Calculated properties

Formula	Symmetry	Case	Theory	Remark	Result
V₅Cu	Cmmm	-	HSE06 hybrid DFT	-	computed E_gap 0.00 eV
K2Rb2CdP2	R3m	-	PBEsol+D3(BJ)	-	heat of formation -0.32 eV atom⁻¹
Mn₂TiS₄	Cm	(010) surface, 4.8 Å thick layer	HSE06 hybrid DFT	-	max. atomic spin moment ms 3.761 μ_B
ordered GaSe₀.₅S₀.₅	Cm	two-dimensional structure, 1 ML	vdW-DF-cx	-	computed E_gap 2.36 eV
La₈Bi₂SbAs₃Te₂	P1̄	-	r2SCAN meta-GGA	-	average volume per atom 33.3 Å³ per atom
zinc-blende boron arsenide	-	Fe dopant on a B site, site fraction 1/27	HSE06 hybrid DFT	doubtful: it includes the strain energy of another functional's geometry	energy of substitution 3.07 eV
rock-salt zinc oxide	-	(110) surface, 6.0 Å thick layer	MACE-MPA-0 (machine-learned potential)	-	surface energy per unit area 1.34 J/m²
YAg₂Al	Fm3̄m	(110) surface, 11.9 Å thick layer	MS0	-	work function Φ 3.57 eV